DFT results

MACE-MPA-0 (machine-learned potential) run on In2Sb (space group P63/mmc) finished: enthalpy of formation = 0.0 eV atom⁻¹
MACE-MPA-0 (machine-learned potential) run on In3B2NAs4 (space group R3m, No. 160) finished: enthalpy of formation = 0.2 eV atom⁻¹
DFT (LDA) run on In3Ga5As8 (space group P3m1, No. 156) (remark: doubtful: it includes the strain energy of another functional's geometry) finished: enthalpy of formation = -0.2 eV atom⁻¹
rSCAN run on cesium tin iodide (space group I4/mcm, No. 140) (remark: doubtful: it includes the strain energy of another functional's geometry) finished: enthalpy of formation = -1.2 eV atom⁻¹
SevenNet-0 (machine-learned potential) run on Sc3Zn2Ga (space group P4/mmm, No. 123) finished: enthalpy of formation = -0.5 eV atom⁻¹
DFT-HSE06 run on Ti2CuPdAl2 (space group C2/m) finished: enthalpy of formation = -0.6 eV atom⁻¹
DFT-PBEsol run on Ca6HfSe7S (space group I4mm) finished: enthalpy of formation = -1.9 eV atom⁻¹
DFT-PBEsol run on ZnCu7 (space group Fm-3m, No. 225) finished: enthalpy of formation = 0.0 eV atom⁻¹
DFT-PBEsol run on Ta3In (space group Cmmm) finished: enthalpy of formation = 0.1 eV atom⁻¹
DFT (LDA) run on ZnGa2SiN4 (space group I-42m, No. 121) finished: enthalpy of formation = -1.1 eV atom⁻¹
vdW-DF run on GaAlBi2 (space group R3m, No. 160) finished: enthalpy of formation = -0.1 eV atom⁻¹
DFT-HSE06 run on CdSc3Ag2 (space group P4/mmm, No. 123) finished: enthalpy of formation = -0.3 eV atom⁻¹
TM run on Bi4P2S3 (space group P-3m1, No. 164) (remark: doubtful: it includes the strain energy of another functional's geometry) finished: enthalpy of formation = -0.2 eV atom⁻¹
mBEEF run on Y3PdMg2 (space group P4/mmm, No. 123) finished: enthalpy of formation = -0.4 eV atom⁻¹
MACE-MPA-0+D3(BJ) (machine-learned potential) run on RbZnP (space group P-6m2, No. 187) finished: enthalpy of formation = -0.4 eV atom⁻¹
DFT-PBEsol run on SbVO4 (space group I4_1/amd, No. 141) finished: enthalpy of formation = -1.9 eV atom⁻¹
DFT-PBEsol run on KSnS3 (space group P-1, No. 2) finished: enthalpy of formation = -0.7 eV atom⁻¹
vdW-DF2 run on Ca3Te2Se (space group Immm) finished: enthalpy of formation = -1.9 eV atom⁻¹
PET-OMAD-S+D3(BJ) (machine-learned potential) run on ZnSb2Te (space group R3m, No. 160) finished: enthalpy of formation = 0.0 eV atom⁻¹
PET-OMAD-S (machine-learned potential) run on ZrVAg (space group P4/nmm, No. 129) finished: enthalpy of formation = 0.0 eV atom⁻¹
AM05 run on Ta3Ga (space group Pm-3n, No. 223) finished: enthalpy of formation = -0.1 eV atom⁻¹
DFT-PBEsol run on TaV2MoP4 (space group Pmm2, No. 25) finished: enthalpy of formation = -0.9 eV atom⁻¹
DFT-PBEsol run on SnCuGe (space group F-43m, No. 216) finished: enthalpy of formation = 0.1 eV atom⁻¹
DFT-r2SCAN run on Ti4Ta4CrMo (space group P-1, No. 2) finished: enthalpy of formation = 0.0 eV atom⁻¹